PBE0 gives ordered Rb0.5Li0.5Cl (Cmcm) a calculated minimum vertical gap between the valence and conduction bands of 7.25 eV, a crystal density of 2.49 g/cm³ and an E_compound − E_competing phases of 0 meV atom⁻¹.